| Compound | Symmetry | Case | Functional | Remark | Result |
|---|---|---|---|---|---|
| rhodium | Fm-3m | Ru_Rh at the (111) intrinsic stacking fault | RPBE on r2SCAN geometries | not checked against measurements | segregation energy (on the site nearest the fault plane, negative if bound) -0.043 eV |
| ruthenium | P6_3/mmc | S substituting for Ru at the unstable stacking fault for 1/3[-12-10] slip on (10-10) | r2SCAN meta-GGA | not checked against measurements; a lower structure may be missing | segregation energy (on the site nearest the fault plane, negative if bound) -0.930 eV; segregation energy (on the lowest site near the fault, negative if bound) -0.974 eV |
| zinc selenide | F-43m | Ca_Zn at the (111) CTB, rotation-type twin, total supercell charge 0 | r2SCAN meta-GGA | not checked against measurements | segregation energy (on the site nearest the fault plane, negative if bound) -0.032 eV; segregation energy (on the lowest site near the fault, negative if bound) -0.065 eV; change in the fault energy per 1% of sites (estimated for a dilute random solution) -0.9 mJ/m² |
| silver | Fm-3m | Te_Ag at the (111) intrinsic stacking fault | PBEsol on rescaled r2SCAN geometries (VASP) | not checked against measurements | segregation energy (on the site nearest the fault plane, negative if bound) -0.096 eV |
| Si-terminated ZrSi2(021) with one Zr atom 4.3 Å below the surface replaced by P | - | axes c < a < b, P relaxes off the site | RPBE on rescaled rev-vdW-DF2 geometries | the same calculation in rev-vdW-DF2 missed its lab check on pure metals; reference state: metastable, as a structure with a displaced host atom lies lower | segregation energy (from the like site 4.6 Å deep, negative if this site is favored) 0.15 eV |
| osmium | P6_3/mmc | (0001) intrinsic stacking fault of type I2 with an B interstitial | r2SCAN meta-GGA | not checked against measurements | segregation energy (on the lowest site in the fault, negative if bound) -1.833 eV |
| Ni in place of one Co atom 3.0 Å below the Co/Si-terminated CoSi(100) surface | - | - | r2SCAN+rVV10 on rescaled rev-vdW-DF2 geometries | the same calculation in rev-vdW-DF2 missed its lab check on pure metals; the slab may have a lower magnetic state | segregation energy (from the like site 4.3 Å deep, negative if this site is favored) -0.04 eV |
| GaSb | F-43m | Bi on Sb's site at the antiphase boundary on (110), charge 0 | PBEsol on rescaled r2SCAN geometries (VASP) | not checked against measurements | segregation energy (on the site nearest the fault plane, negative if bound) -0.061 eV |
| ruthenium aluminide | Pm-3m | Cr substituting for Ru at the (110) antiphase boundary, fault vector 1/2[1-11], slid laterally off the ideal configuration | r2SCAN meta-GGA | not checked against measurements | segregation energy (on the site nearest the fault plane, negative if bound) 0.085 eV; segregation energy (on the lowest site near the fault, negative if bound) -0.041 eV |
| CdTe | F-43m | Zn on Cd's site at the intrinsic stacking fault on (111), charge 0 | r2SCAN meta-GGA | not checked against measurements | segregation energy (on the site nearest the fault plane, negative if bound) 0.011 eV; segregation energy (on the lowest site near the fault, negative if bound) 0.002 eV; change in the fault energy per 1% of sites (estimated for a dilute random solution) 0.1 mJ/m² |
| single Cu dopant replacing a host atom 2.5 Å under the Mo(111) surface | - | - | BEEF-vdW on rescaled rev-vdW-DF2 geometries | the same calculation in rev-vdW-DF2 missed its lab check on pure metals; reference state: run without spin, though it may be magnetic | segregation energy (from the like site 5.2 Å deep, negative if this site is favored) 0.00 eV |
| gallium nitride | P6_3mc | substitutional Fe on the Ga site at the (0001) extrinsic stacking fault, in the q = 0 charge state | PBEsol on r2SCAN geometries | not checked against measurements | segregation energy (on the site nearest the fault plane, negative if bound) -0.015 eV; segregation energy (on the lowest site near the fault, negative if bound) -0.019 eV |
| NiAl | Pm-3m | Ni on Al's site at the antiphase boundary on (112), with a shift of 1/2[11-1] | r2SCAN meta-GGA | not checked against measurements | segregation energy (on the site nearest the fault plane, negative if bound) -0.598 eV |
| gallium arsenide | F-43m | Cu interstitial at the (111) coherent twin boundary, rotation-type twin, total supercell charge +1 | PBEsol on rescaled r2SCAN geometries (VASP) | not checked against measurements; uncertain by about 0.005 eV from the potential step across the fault | segregation energy (on the lowest site in the fault, negative if bound, from the side of the polar fault on which the guest's energy is lower) 0.001 eV |
| zinc oxide | P6_3mc | substitutional Sb solute on the O site at the (0001) deformation fault (I2), in the q = -1 charge state | PBEsol on r2SCAN geometries | not checked against measurements | segregation energy (on the site nearest the fault plane, negative if bound, from the side of the polar fault on which the guest's energy is lower) -0.094 eV |
| aluminum | Fm-3m | As substituting for Al at the unstable stacking fault for 1/6[11-2] slip on (111) | PBEsol on r2SCAN geometries | not checked against measurements | segregation energy (on the site nearest the fault plane, negative if bound) -0.137 eV |
| iridium | Fm-3m | Te_Ir at the (111) intrinsic stacking fault | r2SCAN meta-GGA | not checked against measurements | segregation energy (on the site nearest the fault plane, negative if bound) -0.313 eV |
| gold | Fm-3m | Cr_Au at the (111) intrinsic stacking fault | r2SCAN meta-GGA | not checked against measurements | segregation energy (on the site nearest the fault plane, negative if bound) 0.038 eV; segregation energy (on the lowest site near the fault, negative if bound) 0.002 eV |
| SiC | P63mc | Ge on Si's site at the stacking fault (4,1) on (0001), 4H polytype, Zhdanov numbers counted towards the Si face, charge 0 | r2SCAN (VASP) | not checked against measurements | segregation energy (on the site nearest the fault plane, negative if bound, from the bulk's hexagonal site) 0.020 eV; segregation energy (on the lowest site near the fault, negative if bound, from the bulk's hexagonal site) 0.001 eV |
| scandium trialuminide | Pm-3m | Sc_Al at the (111) SISF, displacement vector 1/3[-1-12] | RPBE on r2SCAN geometries | not checked against measurements | segregation energy (on the site nearest the fault plane, negative if bound) -0.092 eV; segregation energy (on the lowest site near the fault, negative if bound) -0.148 eV |
| Ag in place of one Si atom 1.5 Å below the Si-terminated IrSi(011) surface | - | axes b < a < c | rev-vdW-DF2 | this method missed its lab check on pure metals; metastable, as the impurity lies lower away from the site; reference state: a whole plane shifted sideways, so it may depend on the slab's size | segregation energy (from the like site 4.5 Å deep, negative if this site is favored) -0.16 eV |
| aluminum phosphide | F-43m | B_Al at the (111) intrinsic stacking fault, in the q = 0 charge state | r2SCAN (VASP) | not checked against measurements | segregation energy (on the site nearest the fault plane, negative if bound) 0.033 eV; segregation energy (on the lowest site near the fault, negative if bound) -0.012 eV |
| BN | F-43m | N vacancy at the intrinsic stacking fault on (111), charge +1 | HSE06 on r2SCAN geometries | not checked against measurements | segregation energy (on the site nearest the fault plane, negative if bound, from the side of the polar fault on which the guest's energy is lower) 0.231 eV; segregation energy (on the lowest site near the fault, negative if bound, from the side of the polar fault on which the guest's energy is lower) 0.036 eV |
| aluminum nitride | P6_3mc | Al-site B at an IDB* on the (10-10) plane, in the q = 0 charge state | PBEsol on r2SCAN geometries | not checked against measurements | segregation energy (on the site nearest the fault plane, negative if bound) -0.146 eV |
| gallium phosphide | F-43m | H interstitial at a (110) APB, after shear displacement parallel to the boundary plane, starting from the ideal structure, defect charge q = +1 | PBEsol on rescaled r2SCAN geometries (VASP) | not checked against measurements | segregation energy (on the lowest site in the fault, negative if bound) -0.587 eV |
| Ni-terminated δ-Ni2Si(100) with F substituted for one Si atom 3.1 Å below the surface | - | axes chosen so that b < a < c | rev-vdW-DF2 | this method missed its lab check on pure metals | segregation energy (from the like site 3.5 Å deep, negative if this site is favored) 0.17 eV |
| indium phosphide | F-43m | Li interstitial at a (110) APB, after shear displacement parallel to the boundary plane, starting from the ideal structure, defect charge q = +1 | r2SCAN meta-GGA | not checked against measurements; the reference site may not be converged | segregation energy (on the lowest site in the fault, negative if bound) 0.262 eV; segregation energy (on the lowest site near the fault, negative if bound) 0.000 eV |
| Si-terminated PtSi(011) slab with one N atom substituted for Si in its uppermost atomic plane | - | indexed with b < a < c, N off-site after relaxation | r2SCAN+rVV10 on rescaled rev-vdW-DF2 geometries | the same calculation in rev-vdW-DF2 missed its lab check on pure metals; reference state: a whole plane shifted sideways, so it may depend on the slab's size | segregation energy (from the like site 5.1 Å deep, negative if this site is favored) -0.46 eV |
| InAs | F-43m | B on In's site at the antiphase boundary on (110), after sliding sideways from the ideal structure, charge 0 | r2SCAN meta-GGA | not checked against measurements; the reference site may not be converged | segregation energy (on the site nearest the fault plane, negative if bound) -0.309 eV |
| indium nitride | P6_3mc | antimony on an indium site at an I1-type (0001) stacking fault, in the q = 0 charge state | r2SCAN meta-GGA | not checked against measurements; the reference site may not be converged; the charge may not stay on the guest | segregation energy (on the site nearest the fault plane, negative if bound) -0.067 eV; change in the fault energy per 1% of sites (estimated for a dilute random solution) -0.2 mJ/m² |
| indium antimonide | F-43m | Tl_In at the (111) intrinsic stacking fault, in the q = 0 charge state | HSE06 on r2SCAN geometries (VASP) | not checked against measurements | segregation energy (on the site nearest the fault plane, negative if bound) 0.000 eV; segregation energy (on the lowest site near the fault, negative if bound) -0.004 eV |
| platinum | Fm-3m | Al substituting for Pt at the unstable stacking fault for 1/6[11-2] slip on (111) | PBEsol on r2SCAN geometries | not checked against measurements | segregation energy (on the site nearest the fault plane, negative if bound) 0.008 eV; segregation energy (on the lowest site near the fault, negative if bound) -0.044 eV |